Simulation summary

We ran r²SCAN on an O atom (bonded to 3 In and 1 Ga; 3.44 Å from the defect) at interstitial H (charge -1; as a hydroxyl; nearest metals In at 2.6 Å, In at 2.6 Å, In at 2.8 Å, In at 2.9 Å and In at 3.3 Å) in In-Ga-O in the amorphous phase (In:Ga at. ratio 2:1) (remark: not checked against measurements; a learned potential made the glass; metals trap two of the electrons, and in HSE06 such forms are almost never as stable as charge +1; without the cell's charged background, about 0.2 eV higher per unit of positive charge; with the core hole its sign may differ) and found that its O 1s binding energy shift without final-state effects, relative to the O average in the defect-free film is 0.41 eV and its ΔEB(O 1s, initial state) with respect to the same site in the defect-free cell is 0.35 eV.
We ran r²SCAN on an O atom (bonded to 2 Ga and 1 Zn; 2.69 Å from the defect) at interstitial H (charge -1; as H on metal; nearest metals Ga at 1.6 Å, Zn at 1.8 Å, Ga at 3.0 Å, Ga at 3.1 Å and Ga at 3.2 Å) in Ga-Zn-O in the amorphous phase (Ga:Zn at. ratio 2:1) (remark: not checked against measurements; a learned potential made the glass; usually not the lowest form at this charge; includes a lasting rearrangement of the glass; without the cell's charged background, about 0.2 eV higher per unit of positive charge; with the core hole its sign may differ) and found that its O 1s binding energy shift without final-state effects, relative to the O average in the defect-free film is 0.02 eV and its ΔEB(O 1s, initial state) with respect to the same site in the defect-free cell is 0.22 eV.
When an O atom (bonded to 1 Ga and 3 Zn; 2.97 Å from the defect) at an O vacancy (charge 0; the missing O was bonded to 1 Ga and 2 Zn; nearest metals Zn at 1.3 Å, Ga at 1.6 Å, Zn at 1.7 Å, Zn at 3.4 Å and Ga at 3.5 Å) in Ga-Zn-O in the amorphous phase (Ga:Zn at. ratio 1:2) is calculated with r²SCAN (remark: not checked against measurements; a learned potential made the glass; with the core hole its sign may differ), the O 1s binding energy shift without final-state effects, relative to the O average in the defect-free film is 0.07 eV and the ΔEB(O 1s, initial state) with respect to the same site in the defect-free cell is -0.10 eV.
We ran r²SCAN on an O atom (bonded to 2 In and 2 Zn; 3.97 Å from the defect) at interstitial H (charge -1; as a hydroxyl; nearest metals In at 2.6 Å, Zn at 2.6 Å, In at 2.6 Å, In at 2.9 Å and Zn at 2.9 Å) in In-Zn-O in the amorphous phase (In:Zn at. ratio 1:1) (remark: not checked against measurements; a learned potential made the glass; metals trap two of the electrons, and in HSE06 such forms are almost never as stable as charge +1; includes a lasting rearrangement of the glass; without the cell's charged background, about 0.2 eV higher per unit of positive charge; with the core hole its sign may differ) and found that its O 1s binding energy shift without final-state effects, relative to the O average in the defect-free film is 0.22 eV and its ΔEB(O 1s, initial state) with respect to the same site in the defect-free cell is 0.05 eV.
When an O atom (bonded to 2 In and 2 Ga; 3.50 Å from the defect) at interstitial H (charge -1; as H on metal; nearest metals In at 1.8 Å, In at 1.9 Å, Zn at 3.0 Å, In at 3.2 Å and Ga at 3.2 Å) in amorphous phase of In-Ga-Zn-O with 3:2:1 cation stoichiometry is calculated with r²SCAN (remark: not checked against measurements; a learned potential made the glass; usually not the lowest form at this charge; includes a lasting rearrangement of the glass; without the cell's charged background, about 0.2 eV higher per unit of positive charge; with the core hole its sign may differ), the O 1s binding energy shift without final-state effects, relative to the O average in the defect-free film is -0.25 eV and the ΔEB(O 1s, initial state) with respect to the same site in the defect-free cell is -0.14 eV.
We ran r²SCAN on an O atom (bonded to 3 In and 1 Zn; 3.03 Å from the defect) at an O vacancy (charge 0; the missing O was bonded to 1 In and 2 Zn; nearest metals Zn at 1.6 Å, Zn at 1.6 Å, In at 1.8 Å, In at 3.1 Å and In at 3.6 Å) in amorphous In-Zn oxide (In:Zn = 5:1) (remark: not checked against measurements; a learned potential made the glass; with the core hole its sign may differ) and found that its O 1s binding energy shift without final-state effects, relative to the O average in the defect-free film is 0.12 eV and its ΔEB(O 1s, initial state) with respect to the same site in the defect-free cell is 0.00 eV.
When an O atom (bonded to 1 In and 2 Ga; to 1 In and 3 Ga without the defect; 2.60 Å from the defect) at an O vacancy holding one H (charge -1; as H on metal; the missing O was bonded to 1 In, 2 Ga and 1 Zn; nearest metals Zn at 1.6 Å, Ga at 2.0 Å, Ga at 2.1 Å, In at 2.5 Å and Ga at 2.9 Å) in amorphous In-Ga-Zn oxide (In:Ga:Zn = 2:3:1) is calculated with r²SCAN (remark: not checked against measurements; a learned potential made the glass; it may ionize in a larger cell; metals trap two of the electrons, and in HSE06 such forms are almost never as stable as charge +1; without the cell's charged background, about 0.2 eV higher per unit of positive charge; with the core hole its sign may differ), the O 1s binding energy shift without final-state effects, relative to the O average in the defect-free film is -0.25 eV and the ΔEB(O 1s, initial state) with respect to the same site in the defect-free cell is 0.01 eV.
We ran r²SCAN on an O atom (bonded to 3 Ga; 2.45 Å from the defect) (the lower in shift of 2 such) at an O vacancy holding two H (charge 0; as two H on metals; the missing O was bonded to 3 Ga; nearest metals Ga at 1.9 Å, Ga at 2.2 Å, Ga at 2.6 Å, Ga at 2.7 Å and Ga at 2.9 Å) in amorphous Ga2O3 (remark: not checked against measurements; a learned potential made the glass; with the core hole its sign may differ) and found that its O 1s binding energy shift without final-state effects, relative to the O average in the defect-free film is 0.39 eV and its ΔEB(O 1s, initial state) with respect to the same site in the defect-free cell is 0.10 eV.
When an O atom (bonded to 3 In and 1 Ga; 3.59 Å from the defect) at interstitial H (charge -1; as H on metal; nearest metals In at 1.8 Å, Zn at 2.7 Å, In at 2.9 Å, In at 3.3 Å and Ga at 3.3 Å) in amorphous phase of In-Ga-Zn-O with 10:1:1 cation stoichiometry is calculated with r²SCAN (remark: not checked against measurements; a learned potential made the glass; the structure isn't a minimum in HSE06; usually not the lowest form at this charge; without the cell's charged background, about 0.2 eV higher per unit of positive charge; with the core hole its sign may differ), the O 1s binding energy shift without final-state effects, relative to the O average in the defect-free film is 0.06 eV and the ΔEB(O 1s, initial state) with respect to the same site in the defect-free cell is -0.03 eV.
When an O atom (of a hydroxyl; neighbours In at 2.18 Å (which has 5 O), In at 2.18 Å (6 O), In at 2.39 Å (6 O); H at 0.976 Å; 0.98 Å from the defect) at interstitial H (charge +1; as a hydroxyl; nearest metals In at 2.5 Å, In at 2.6 Å, In at 2.7 Å, Ga at 2.8 Å and Ga at 2.8 Å) in In-Ga-O in the amorphous phase (In:Ga at. ratio 1:1) is calculated with r²SCAN (remark: not checked against measurements; a learned potential made the glass; includes a lasting rearrangement of the glass; without the cell's charged background, about 0.2 eV higher per unit of positive charge; with the core hole its sign may differ), the O 1s binding energy shift without final-state effects, relative to the O average in the defect-free film is 1.12 eV and the ΔEB(O 1s, initial state) with respect to the same site in the defect-free cell is 1.42 eV.
We ran r²SCAN on an O atom (bonded to 1 In and 2 Ga; to 1 In and 3 Ga without the defect; 2.95 Å from the defect) at interstitial H (charge -1; as a hydroxyl; nearest metals Ga at 2.2 Å, Ga at 2.3 Å, In at 2.7 Å, Ga at 3.3 Å and Ga at 3.6 Å) in In-Ga-O in the amorphous phase (In:Ga at. ratio 1:5) (remark: not checked against measurements; a learned potential made the glass; the structure isn't a minimum in HSE06; it may ionize in a larger cell; metals trap two of the electrons, and in HSE06 such forms are almost never as stable as charge +1; without the cell's charged background, about 0.2 eV higher per unit of positive charge; with the core hole its sign may differ) and found that its O 1s binding energy shift without final-state effects, relative to the O average in the defect-free film is -0.06 eV and its ΔEB(O 1s, initial state) with respect to the same site in the defect-free cell is -0.28 eV.
We ran r²SCAN on an O atom (bonded to 1 In and 3 Ga; 2.87 Å from the defect) at an O vacancy holding one H (charge -1; as H on metal; the missing O was bonded to 1 In and 2 Ga; nearest metals Ga at 1.7 Å, Ga at 1.9 Å, In at 2.2 Å, In at 3.2 Å and Ga at 3.5 Å) in In-Ga-O in the amorphous phase (In:Ga at. ratio 1:2) (remark: not checked against measurements; a learned potential made the glass; the structure isn't a minimum in HSE06; metals trap two of the electrons, and in HSE06 such forms are almost never as stable as charge +1; without the cell's charged background, about 0.2 eV higher per unit of positive charge; with the core hole its sign may differ) and found that its O 1s binding energy shift without final-state effects, relative to the O average in the defect-free film is -0.17 eV and its ΔEB(O 1s, initial state) with respect to the same site in the defect-free cell is -0.19 eV.
We ran r²SCAN on an O atom (bonded to 3 In and 1 Zn; to 3 In without the defect; 2.22 Å from the defect) at an O vacancy with one H 3.9 Å away (charge +1; as H on metal; the missing O was bonded to 1 In and 3 Zn; the metals nearest to the vacant site are Zn at 2.0 Å, Zn at 2.1 Å, Zn at 2.4 Å, In at 2.5 Å and In at 3.0 Å) in amorphous phase of In-Ga-Zn-O with 3:1:1 cation stoichiometry (remark: not checked against measurements; a learned potential made the glass; without the cell's charged background, about 0.2 eV higher per unit of positive charge; with the core hole its sign may differ) and found that its O 1s binding energy shift without final-state effects, relative to the O average in the defect-free film is 0.50 eV and its ΔEB(O 1s, initial state) with respect to the same site in the defect-free cell is 0.47 eV.
When an O atom (bonded to 1 In, 2 Ga and 1 Zn; 2.57 Å from the defect) at an O vacancy (charge 0; the missing O was bonded to 1 In, 2 Ga and 1 Zn; nearest metals Ga at 1.5 Å, Zn at 1.7 Å, Ga at 2.3 Å, In at 2.3 Å and Ga at 3.5 Å) in amorphous phase of In-Ga-Zn-O with 1:4:1 cation stoichiometry is calculated with r²SCAN (remark: not checked against measurements; a learned potential made the glass; with the core hole its sign may differ), the O 1s binding energy shift without final-state effects, relative to the O average in the defect-free film is 0.30 eV and the ΔEB(O 1s, initial state) with respect to the same site in the defect-free cell is 0.24 eV.
We ran r²SCAN on an O atom (bonded to 2 Ga and 1 Zn; 2.88 Å from the defect) at an O vacancy (charge 0; the missing O was bonded to 1 Ga and 3 Zn; nearest metals Ga at 1.6 Å, Zn at 1.7 Å, Zn at 2.6 Å, Zn at 2.8 Å and Ga at 3.2 Å) in Ga-Zn-O in the amorphous phase (Ga:Zn at. ratio 1:5) (remark: not checked against measurements; a learned potential made the glass; with the core hole its sign may differ) and found that its O 1s binding energy shift without final-state effects, relative to the O average in the defect-free film is 0.26 eV and its ΔEB(O 1s, initial state) with respect to the same site in the defect-free cell is -0.03 eV.
When an O atom (bonded to 3 In; 2.95 Å from the defect) at two interstitial H from a split H2 (charge 0; as one H on metal and a hydroxyl; the metals nearest to either H are In at 1.7 Å, In at 2.7 Å, In at 2.8 Å, In at 2.9 Å and In at 3.2 Å) in amorphous In2O3 is calculated with r²SCAN (remark: not checked against measurements; a learned potential made the glass; includes a lasting rearrangement of the glass; with the core hole its sign may differ), the O 1s binding energy shift without final-state effects, relative to the O average in the defect-free film is -0.34 eV and the ΔEB(O 1s, initial state) with respect to the same site in the defect-free cell is 0.12 eV.
When an O atom (bonded to 3 In and 1 Zn; 3.15 Å from the defect) at an O vacancy holding one H (charge -1; as H on metal; the missing O was bonded to 3 In and 1 Zn; nearest metals Zn at 2.1 Å, In at 2.3 Å, In at 2.5 Å, In at 2.5 Å and In at 2.8 Å) in amorphous InGaZnO4 with a low mass density of 5.53 g cm⁻³ is calculated with r²SCAN (remark: not checked against measurements; a learned potential made the glass; it may ionize in a larger cell; metals trap two of the electrons, and in HSE06 such forms are almost never as stable as charge +1; without the cell's charged background, about 0.2 eV higher per unit of positive charge; with the core hole its sign may differ), the O 1s binding energy shift without final-state effects, relative to the O average in the defect-free film is 0.09 eV and the ΔEB(O 1s, initial state) with respect to the same site in the defect-free cell is -0.16 eV.
We ran r²SCAN on an O atom (bonded to 3 Ga; to 3 Ga and 1 Zn without the defect; 3.93 Å from the defect) at an O vacancy with one H 2.4 Å away (charge -1; as H on metal; the missing O was bonded to 3 Ga; the metals nearest to the vacant site are Ga at 1.4 Å, Zn at 2.0 Å, Ga at 2.3 Å, Zn at 3.0 Å and Ga at 3.2 Å) in amorphous phase of In-Ga-Zn-O with 1:2:1 cation stoichiometry (remark: not checked against measurements; a learned potential made the glass; metals trap two of the electrons, and in HSE06 such forms are almost never as stable as charge +1; without the cell's charged background, about 0.2 eV higher per unit of positive charge; with the core hole its sign may differ) and found that its O 1s binding energy shift without final-state effects, relative to the O average in the defect-free film is -0.08 eV and its ΔEB(O 1s, initial state) with respect to the same site in the defect-free cell is 0.14 eV.
We ran r²SCAN on an O atom (bonded to 1 Ga and 3 Zn; 3.08 Å from the defect) at interstitial H (charge -1; as a hydroxyl; nearest metals Ga at 2.3 Å, Zn at 2.4 Å, Zn at 2.6 Å, Zn at 2.7 Å and Zn at 2.9 Å) in Ga-Zn-O in the amorphous phase (Ga:Zn at. ratio 1:1) (remark: not checked against measurements; a learned potential made the glass; metals trap two of the electrons; without the cell's charged background, about 0.2 eV higher per unit of positive charge; with the core hole its sign may differ) and found that its O 1s binding energy shift without final-state effects, relative to the O average in the defect-free film is 0.58 eV and its ΔEB(O 1s, initial state) with respect to the same site in the defect-free cell is 0.01 eV.
We ran r²SCAN on an O atom (bonded to 1 Ga and 3 Zn; 3.88 Å from the defect) at interstitial H (charge -1; as a hydroxyl; nearest metals Zn at 2.4 Å, Ga at 2.6 Å, Zn at 2.6 Å, Ga at 2.7 Å and Zn at 2.8 Å) in amorphous phase of In-Ga-Zn-O with 1:1:4 cation stoichiometry (remark: not checked against measurements; a learned potential made the glass; the structure isn't a minimum in HSE06; it may ionize in a larger cell; metals trap two of the electrons, and in HSE06 such forms are almost never as stable as charge +1; includes a lasting rearrangement of the glass; without the cell's charged background, about 0.2 eV higher per unit of positive charge; with the core hole its sign may differ) and found that its O 1s binding energy shift without final-state effects, relative to the O average in the defect-free film is 0.17 eV and its ΔEB(O 1s, initial state) with respect to the same site in the defect-free cell is -0.05 eV.
We ran r²SCAN on an O atom (neighbours Ga at 1.80 Å (which has 4 O), Ga at 1.82 Å (5 O), Zn at 2.09 Å (5 O); 3.04 Å from the defect) at an O vacancy (charge +2; the missing O was bonded to 3 Ga; nearest metals Ga at 2.6 Å, Ga at 2.7 Å, Ga at 2.8 Å, Ga at 3.0 Å and Ga at 3.4 Å) in Ga-Zn-O in the amorphous phase (Ga:Zn at. ratio 5:1) (remark: not checked against measurements; a learned potential made the glass; without the cell's charged background, about 0.2 eV higher per unit of positive charge; with the core hole its sign may differ) and found that its O 1s binding energy shift without final-state effects, relative to the O average in the defect-free film is -0.59 eV and its ΔEB(O 1s, initial state) with respect to the same site in the defect-free cell is -0.50 eV.
When an O atom (bonded to 3 In and 1 Zn; 3.85 Å from the defect) at interstitial H (charge +1; as a hydroxyl; nearest metals In at 2.7 Å, In at 2.8 Å, Zn at 2.8 Å, In at 2.9 Å and In at 3.1 Å) in In-Zn-O in the amorphous phase (In:Zn at. ratio 2:1) is calculated with r²SCAN (remark: not checked against measurements; a learned potential made the glass; without the cell's charged background, about 0.2 eV higher per unit of positive charge; with the core hole its sign may differ), the O 1s binding energy shift without final-state effects, relative to the O average in the defect-free film is 0.19 eV and the ΔEB(O 1s, initial state) with respect to the same site in the defect-free cell is 0.05 eV.
We ran r²SCAN on an O atom (bonded to 2 In and 1 Zn; 2.80 Å from the defect) at interstitial H (charge -1; as H on metal; nearest metals Zn at 1.6 Å, Zn at 1.7 Å, In at 2.8 Å, Zn at 2.8 Å and Zn at 3.3 Å) in In-Zn-O in the amorphous phase (In:Zn at. ratio 1:2) (remark: not checked against measurements; a learned potential made the glass; usually not the lowest form at this charge; without the cell's charged background, about 0.2 eV higher per unit of positive charge; with the core hole its sign may differ) and found that its O 1s binding energy shift without final-state effects, relative to the O average in the defect-free film is -0.26 eV and its ΔEB(O 1s, initial state) with respect to the same site in the defect-free cell is -0.17 eV.
When an O atom (bonded to 1 Ga and 2 Zn; to 1 Ga and 3 Zn without the defect; 2.16 Å from the defect) at interstitial H (charge -1; as a hydroxyl; nearest metals Zn at 2.4 Å, Zn at 2.4 Å, Zn at 2.4 Å, Ga at 2.6 Å and In at 2.7 Å) in amorphous In-Ga-Zn oxide (In:Ga:Zn = 1:3:2) is calculated with r²SCAN (remark: not checked against measurements; a learned potential made the glass; metals trap two of the electrons, and in HSE06 such forms are almost never as stable as charge +1; includes a lasting rearrangement of the glass; without the cell's charged background, about 0.2 eV higher per unit of positive charge; with the core hole its sign may differ), the O 1s binding energy shift without final-state effects, relative to the O average in the defect-free film is -0.40 eV and the ΔEB(O 1s, initial state) with respect to the same site in the defect-free cell is -0.65 eV.